DFT results

## Ca2ScTaN4 (P2/m)
r²SCAN shifted to the HSE06 gap results
calculated absorption onset relative to the band gap: 1.15 eV
direct-transition absorption onset at α = 10 × 10⁴ cm⁻¹: 2.26 eV
coefficient of direct absorption for 589 nm light: 4.3 per μm
ideal solar conversion efficiency of a 0.5 micron thick PV cell without phonon-assisted absorption: 11.7 %

## Y2CoCuC (P4/mmm)
r²SCAN results
formation energy from the elements: -0.32 eV/atom

## Ba3Fe2PtO9 (P-3m1)
r²SCAN+U results
Ba 5d partial density of states at the Fermi level per eV per Ba atom: 0.054
Fe 3d partial density of states at the Fermi level per eV per Fe atom: 0.035
Pt 5d partial density of states at the Fermi level per eV per Pt atom: 1.14
O 2p partial density of states at the Fermi level per eV per O atom: 0.28

## La2IrSi3 (Fmmm)
r²SCAN results
number of electrons in occupied 3p states per Si atom: 2.9
DOS-weighted average of E − E_F over occupied Si 3p states: -3.18 eV

## RbYbInTe3 (Cmcm)
r²SCAN+rVV10 results
d_NN(In–Te): 2.77 Å
d_NN(Yb–Te): 3.17 Å
d_NN(Rb–Te): 3.69 Å

## CePuCl6 (P-6)
r²SCAN+U results
d_NN(Pu–Cl): 2.91 Å
d_NN(Ce–Cl): 2.92 Å

## RhPdGe2 (Pmc21)
r²SCAN results
reflectance at 450 nm: 52 %
reflectance at 550 nm: 53 %
reflectance at 633 nm: 51 %
reflectance at 650 nm: 51 %

## SrMg2Ga4 (Immm)
r²SCAN results
400–700 nm absorption cross section per volume of a sphere in water in the small-particle limit: 14 μm²/μm³
700–1350 nm absorption cross section per volume of a sphere in water in the small-particle limit: 8.2 μm²/μm³

## Fe3PdP2 (Pmc21)
r²SCAN results
G: 90.5 GPa
modulus of elasticity: 233 GPa
lateral contraction ratio ν: 0.29
ρ_calc: 7.84 g/cm3
hydrostatic bulk modulus: 181 GPa
A_U: 0.05

## CsCuO2 (Cmcm)
r²SCAN results
V_zz(Cs): 7.00 ×10²¹ V/m²
Cs-site field-gradient asymmetry parameter: 0.60
modulus of the cesium nuclear quadrupole coupling e²Qq/h: 0.580 MHz
maximum cesium nuclear quadrupole resonance (NQR) frequency: 0.120 MHz
V_zz(Cu): -10.1 ×10²¹ V/m²
Cu-site field-gradient asymmetry parameter: 0.22

## Zr2Co3Zn (R-3m)
r²SCAN results
net magnetization: 0.50 T
spin polarization at the Fermi level: -22 %

## Sc3Rh4In (R-3m)
r²SCAN results
L*: 72
CIELAB a*: 6
CIE 1976 b* coordinate: 9
colour coordinate C* (CIELAB): 11

## ordered PdIn0.75Al0.25 (R3)
r²SCAN results
modulus of the aluminum nuclear quadrupole coupling e²Qq/h: 9.19 MHz
maximum aluminum nuclear quadrupole resonance (NQR) frequency: 2.76 MHz

## LaY3Sb4 (Cmmm)
r²SCAN+rVV10 results
number of electrons in occupied 5d states per La atom: 2.1
number of electrons in occupied 4f states per La atom: 0.2
DOS-weighted average of E − E_F over occupied La 4f states: -1.43 eV
number of electrons in occupied 4d states per Y atom: 1.9
number of electrons in occupied 5s states per Sb atom: 1.5
DOS-weighted average of E − E_F over occupied Sb 5s states: -8.93 eV

## Ca2NiSi (R3m)
r²SCAN+rVV10 results
reflectance at 450 nm: 51 %
reflectance at 550 nm: 49 %
reflectance at 633 nm: 54 %
reflectance at 650 nm: 54 %

## Sr2Pd6ZnSi (C2/m)
r²SCAN results
number of electrons in occupied 4d states per Pd atom: 9.5
DOS-weighted average of E − E_F over occupied Pd 4d states: -2.78 eV
number of electrons in occupied 3d states per Zn atom: 10
DOS-weighted average of E − E_F over occupied Zn 3d states: -7.14 eV
number of electrons in occupied 3p states per Si atom: 2.8
DOS-weighted average of E − E_F over occupied Si 3p states: -3.65 eV

## Ba2RhZn2 (C2/m)
r²SCAN results
ρλ along the worst axis: 32.2 ×10⁻¹⁶ Ω m²

## LiCaBO3 (Pbca)
r²SCAN + SOC results
spin-splitting energy ΔE (VB): 0.00 meV
linear-in-k valence-band spin-splitting parameter: 0.00 eV Å
SOC-induced conduction-band spin splitting: 0.00 meV
conduction band spin splitting parameter α_c: 0.00 eV Å

## Tl2HgUCl6 (P1)
r²SCAN+U shifted to the HSE06 gap results
direct-transition absorption onset at α = 1 × 10⁴ cm⁻¹: 3.45 eV
calculated absorption onset relative to the band gap: 0.50 eV
direct-transition absorption onset at α = 10 × 10⁴ cm⁻¹: 5.06 eV
coefficient of direct absorption for 589 nm light: 0.00 per μm
ideal solar conversion efficiency of a 0.5 micron thick PV cell without phonon-assisted absorption: 0.9 %

## V2Mo13 (P-1)
r²SCAN results
elastic modulus c45: -9.8 GPa
elastic modulus c46: -19.9 GPa
elastic modulus c56: -4.5 GPa

## BaPt2O4 (I41/a)
r²SCAN results
remark: elastically unstable
ρ_calc: 9.50 g/cm3

## Na4ZnTeO6 (C2)
r²SCAN results
effective mass of electrons: 0.42 m₀

## SrTeO3 (R-3)
r²SCAN+rVV10 results
energy above the ground-state hull: 108 meV atom⁻¹
atomization energy per atom: 4.65 eV/atom
ρ_calc: 4.77 g/cm3
formation enthalpy with spin-orbit coupling: -2.042 eV/atom
experimental value: SrTeO3 (phase not stated): density = 4.82 g/cm³

## YHf (P-6m2)
r²SCAN results
Bader volume averaged over Y sites: 19.9 Å3
Bader volume averaged over Hf sites: 33.4 Å3